Computed values

formula & symmetry & theory & remark & result & lab value \\
\hline
Be deposited on Ga₂AsP(001) & - & r2SCAN & - & interfacial energy 1.60 J m-2 & - \\
Si₂N₂O(010)/AgCoO₂(0001) interface & - & r²SCAN+rVV10 with HSE06 band edges & - & E_v(film) - E_v(substrate) -1.60 eV; E_c(film) - E_c(substrate) 2.26 eV & - \\
Gd₃Si₅ deposited on AlAs(001) & - & r2SCAN & - & interfacial energy -0.130 J m-2 & - \\
InOCl/PtSTe bilayer & - & r²SCAN+rVV10 & - & binding energy per unit area 10.6 meV Å⁻²; d_interlayer 3.61 angstrom; dipole-induced potential step at the interface 0.0421 eV & - \\
Sm₂O₂S(0001)/CuGaSe₂(101) interface & - & r²SCAN+rVV10 with HSE06 band edges & 4f levels left out & E_v(film) - E_v(substrate) -1.21 eV; E_c(film) - E_c(substrate) 1.35 eV & - \\
Mg(0001)/AuZn(110) stack & - & r²SCAN+rVV10 & - & work of separation per unit area 2.08 J m-2; shortest interfacial contact distance 2.61 angstrom; contact potential difference V_CPD -1.17 eV & - \\
hexagonal Bi₃In₃Tm₁₀ & No. 189 & r2SCAN & - & mass density 10.02 g/cm3; energy relative to competing phases -21 meV atom⁻¹; electronic density of states at the Fermi level N(E_F) 0.43 per eV per atom & - \\
Im-3m Fe(110) on Cmcm TiSi2(010) & - & r²SCAN+rVV10 & - & shortest interfacial contact distance 2.26 angstrom & - \\
ZnTe(110)/PbS(110) interface, lattice match 3 & - & r²SCAN+rVV10 with HSE06 band edges & - & E_v(film) - E_v(substrate) -0.0210 eV; E_c(film) - E_c(substrate) 1.57 eV & - \\
MgBr₂(0001)/SrTiO₃(100) stack & - & r²SCAN+rVV10 & - & work of separation per unit area 0.276 J m-2; shortest interfacial contact distance 3.12 angstrom; interfacial dipole shift -0.183 eV & - \\
zinc-blende CdS & F-43m & r2SCAN & - & bulk modulus B 60 GPa & CdS (greenockite, P63mc): bulk modulus 62.7 GPa (single crystal, 298 K, adiabatic) \\
BaNbO₃(110)/LuRh₂(110) stack & - & r²SCAN+rVV10 & - & work of separation per unit area 2.03 J m-2; shortest interfacial contact distance 2.17 angstrom; contact potential difference V_CPD -1.31 eV & - \\
Sr₃P₂O₈(0001)/BeO(0001)A interface & - & r²SCAN+rVV10 with HSE06 band edges & - & E_v(film) - E_v(substrate) -1.19 eV; E_c(film) - E_c(substrate) -3.25 eV & - \\
P63/mmc Sr(10-10) on P63/mmc SrIn2P2(0001) & - & r²SCAN+rVV10 & this method failed a lab check: work of separation & work of separation per unit area 2.06 J m-2 & - \\
monoclinic WBaN₃ & No. 14 & r2SCAN & - & calculated bandgap 1.74 eV & - \\
Sn(100)/Hf-terminated SrHfO₃(010) interface & - & r²SCAN+rVV10 & - & vertical distance across the interface 2.35 angstrom & - \\
a-Mg₀.₈Tb₀.₂O₀.₆₇N₀.₂₉ in contact with 4H-SiC & - & r2SCAN & a learned potential made the glass & gate insulator density ρ_ins 4.30 g/cm3; optical dielectric constant of the insulator 3.99 & - \\
KHoS₂(0001)/Rb₂PtS₂(011) stack & - & r²SCAN+rVV10 & - & work of separation per unit area 0.633 J m-2; shortest interfacial contact distance 2.99 angstrom; interfacial dipole shift -1.55 eV & - \\
TiSi deposited on AlAs(110) & - & r2SCAN & - & interfacial energy 1.45 J m-2 & - \\
ZnSe₂(100)/Si(100) interface & - & r²SCAN+rVV10 with HSE06 band edges & - & E_v(film) - E_v(substrate) -0.198 eV; E_c(film) - E_c(substrate) 0.339 eV & - \\
MoTe₂/WSi₂N₄ bilayer & - & HSE06 with r²SCAN's spin-orbit shift & - & calculated energy gap of the bottom layer 2.73 eV; calculated energy gap of the top layer 1.37 eV & - \\
HfNI on MoTeSe & - & r²SCAN+rVV10 & - & binding energy per unit area 16.6 meV Å⁻²; d_interlayer 3.61 angstrom; dipole-induced potential step at the interface -0.132 eV & - \\
Pd(111) on In2O3(110) (bixbyite structure) & - & r²SCAN+rVV10 with HSE06 band edges & - & Schottky barrier Φ_n 0.252 eV & - \\
ScAlN₂(110) [wurtzite (10-10)]/AlAsO₄(011̄2) interface & - & r²SCAN+rVV10 with HSE06 band edges & - & E_v(film) - E_v(substrate) 3.56 eV; E_c(film) - E_c(substrate) 1.53 eV & - \\
VTc(100)/Zr₅Te₄(110) stack & - & r²SCAN+rVV10 & - & work of separation per unit area 2.54 J m-2; shortest interfacial contact distance 2.66 angstrom; contact potential difference V_CPD 0.405 eV & - \\
Pm-3m Ni3Si(110) on P63/mmc MnSb(10-10) & - & r²SCAN+rVV10 & - & work of separation per unit area 2.95 J m-2; shortest interfacial contact distance 2.49 angstrom; contact potential difference V_CPD 0.0689 eV & - \\
Cmcm NiB(010) on P42/mnm GeO2(100) & - & r²SCAN+rVV10 & - & shortest interfacial contact distance 1.38 angstrom; interfacial dipole shift -0.600 eV & - \\
SrFI/PtSTe bilayer & - & r²SCAN+rVV10 & - & binding energy per unit area 10.6 meV Å⁻²; d_interlayer 3.92 angstrom; dipole-induced potential step at the interface -0.101 eV & - \\
Cmcm ScSi(001) on Pnma NiSi(111) & - & r²SCAN+rVV10 & - & work of separation per unit area 2.70 J m-2; shortest interfacial contact distance 2.15 angstrom; contact potential difference V_CPD -1.13 eV & - \\
FeAs₂(101)/cubic PbTiO₃(100) interface & - & r²SCAN+rVV10 with HSE06 band edges & - & E_v(film) - E_v(substrate) 1.67 eV; E_c(film) - E_c(substrate) 0.284 eV & - \\
GaGeTe on PtSeTe & - & r²SCAN+rVV10 with HSE06 band edges & this method failed a lab check: barrier for holes & E_v(bottom layer) - E_v(top layer) 0.532 eV & - \\
CaHBr(001)/ZnO(112̄0) interface & - & r²SCAN+rVV10 with HSE06 band edges & - & E_v(film) - E_v(substrate) -0.490 eV; E_c(film) - E_c(substrate) 2.14 eV & - \\